| Crystal | Space group | Case | Theory | Lattice parameter c [Å] | ρ [g/cm3] | Mean nearest-neighbour distance [Å] | Shortest Hf–neighbor distance in the first coordination shell [Å] | Distance from hafnium to the furthest atom in its first coordination sphere [Å] | Average lateral strain [%] |
|---|---|---|---|---|---|---|---|---|---|
| MgHfN2 | I41/amd | +1.2% uniaxial strain along [100] | DFT-r2SCAN | 9.084 | 8.613 | 2.184 | 2.178 | 2.231 | -0.312 |